PBE0-D3(BJ)//ωB97X-D3(BJ) gives gaseous GeCl2(NMe2) (name: dichloro(dimethylamido)germanium) (remark: not checked against measurements) an ionisation energy (vertical) of 8.18 eV, an adiabatic IP of 7.42 eV, a vertical electron affinity of 2.00 eV, an AEA of 2.90 eV and a vertical detachment energy (VDE) of the anion of 3.68 eV.
LAK on r2SCAN geometries predicts that InGaZnO4 (R3m) with W on 11.1% of the Zn sites (1.4×10²¹ cm⁻³) (crystal with Ga and Zn in separate layers, periodic array of neutral dopants, at the undoped r2SCAN lattice, site symmetry m, no spin-orbit coupling) (remark: not checked against measurements) has a mean energy of the minority-spin W d level in the conduction band (above the valence band edge) of 5.18 eV, a bottom of the minority-spin W d level in the conduction band (above the valence band edge) of 4.89 eV, a top of the minority-spin W d level in the conduction band (above the valence band edge) of 5.53 eV, an electron filling of the minority-spin tungsten d level within the conduction band of 0.0 % and a share on W of the minority-spin W d level in the conduction band of 57 %.
scalar-relativistic r2SCAN gives a neutral Ne atom interacting with a neutral Bi atom in vacuum (Φ = V/V$_C$, with V$_C$ the bare-nucleus Coulomb repulsion, lowest electronic state found) (remark: not checked against measurements) a V(r)/[Z₁Z₂e²/(4πε₀r)] at a separation of 0.6 Å of 0.0363, a V(r)/[Z₁Z₂e²/(4πε₀r)] at a separation of 0.7 Å of 0.0252 and a V(r)/[Z₁Z₂e²/(4πε₀r)] at a separation of 0.8 Å of 0.0180.
DFT-r2SCAN gives an O atom (bonded to 2 In and 2 Zn; 2.93 Å from the defect) at an O vacancy holding one H (charge +1; as H on metal; the missing O was bonded to 3 In and 1 Zn; nearest metals Zn at 2.0 Å, In at 2.1 Å, In at 2.2 Å, In at 2.7 Å and Zn at 2.8 Å) in amorphous In-Zn oxide (In:Zn = 1:3) (remark: not checked against measurements; a learned potential made the glass; without the cell's charged background, about 0.2 eV higher per unit of positive charge; with the core hole its sign may differ) a ΔE$_B$(O 1s, initial state) with respect to the pristine-film O average of 0.28 eV and a ΔE$_B$(O 1s, initial state) with respect to the same site in the defect-free cell of -0.17 eV.
r2SCAN+rVV10 predicts that H2 adsorbed on AlN(0001) (3 NH$_2$ + 1 NH$_3$ on every four surface Al atoms) with the surface product of N-H* + MoOCl$_4$ → N-MoOCl$_3$* + HCl (lateral cell area: 1.00 nm²) (remark: the polar slab has an unscreened field; the precursor's own reaction is doubtful; the reference surface relaxed to a lower form) has a Δμ per cell on adsorption (positive for positive end outward) of 0.00 e Å, an adsorption-energy ZPE correction of 0.05 eV and a molar entropy of adsorption (harmonic) at 250 °C and 1 bar of -67 J/(mol K).
harmonic transition-state theory on optB88-vdW//rev-vdW-DF2 predicts that the decomposition of surface-bound SiH$_2$OH to surface-bound SiHOH and hydrogen adatom on Ru(10-11) (remark: the same calculation in rev-vdW-DF2 missed its lab check on barriers; the barrier may be far too high, as the path may not begin at the reactant's lowest pose) has a 200 °C forward rate constant, log10(k/s⁻¹) of 7.7, a 300 °C forward rate constant, log10(k/s⁻¹) of 8.6, a 400 °C forward rate constant, log10(k/s⁻¹) of 9.1 and a common logarithm of the rate constant of the back reaction in s⁻¹ per site, at 300 °C and unit coverages of 6.0.
r2SCAN on r2SCAN+rVV10 geometries predicts that reacted PH3 (split into PH2 (on Si) and H (on Si)) on pristine (010) facet of Pnma NiSi (smallest lattice constant b) (adsorbed at an areal density of 0.89/nm²) (remark: the thin slab distorts; the surface is metastable, as it has a lower form; other products may be lower) has a surface work function in the presence of the adsorbate of 4.36 eV.
PBEsol (partly with r2SCAN force constants) + T-matrix and Boltzmann transport gives Zr on the Al site in zincblende AlAs (charge state +1, free-carrier scattering neglected, defect concentration 1 × 10²⁰ cm⁻³) (remark: the same calculation in r2SCAN missed its lab check on dopants that give free carriers; the defect's scattering is probably a little low) a relative reduction in κ$_{ph}$ (300 K) of 63 % and a defect contribution to the thermal resistivity at 300 K of 24 m K/kW.